Computed values

Q: What does HSE06 give for cubic K3TeH (Pm-3m)?
A: The ΔHf is -0.78 eV atom⁻¹.

Q: What does r2SCAN give for Fr5CuO2Po (P4/mmm)?
A: The ΔHf is -1.08 eV atom⁻¹.

Task: estimate the MS0 result for hexagonal AlGa7 (P-6m2) (remark: doubtful: it includes the strain energy of another functional's geometry).
Answer: ΔHf 0.04 eV atom⁻¹

Q: What does PBEsol give for Sr2TiAlO6 (Fm-3m)?
A: The ΔHf is -2.99 eV atom⁻¹.

Task: estimate the SCAN+rVV10 result for cubic Na4BrF3 (Pm-3m).
Answer: ΔHf -2.50 eV atom⁻¹

Task: estimate the PBEsol result for rhombohedral HgMg6Se3Te4 (R3m).
Answer: ΔHf -0.86 eV atom⁻¹

Task: estimate the r2SCAN+D3(BJ)+SOC result for orthorhombic Cd5S2Te3 (Imm2) (remark: doubtful: it includes the strain energy of another functional's geometry).
Answer: ΔHf -0.62 eV atom⁻¹

Task: estimate the SOGGA11 result for MgCu2SiS2Se2 (Fmm2) (remark: doubtful: it includes the strain energy of another functional's geometry).
Answer: ΔHf -0.50 eV atom⁻¹

Task: estimate the PBEsol result for rhombohedral Cd4S2SeTe (R3m).
Answer: ΔHf -0.53 eV atom⁻¹

Q: What does optPBE-vdW give for L11 CuPt?
A: The ΔHf is -0.16 eV atom⁻¹.

Q: What does PET-OMat-S (machine-learned potential) give for trigonal Mn3Cd3S2Se4 (P-3m1) (remark: not the ground state)?
A: The ΔHf is -0.44 eV atom⁻¹.

Task: estimate the PBEsol result for monoclinic HgCd2SeTe2 (Cm).
Answer: ΔHf -0.34 eV atom⁻¹